Simulation summary

compound & symmetry & system & method & surface formation energy [J m⁻²] \\
\hline
(001) Ti2NbPt3 surface & Imma & 5.9 Å film & PBEsol & 2.54 \\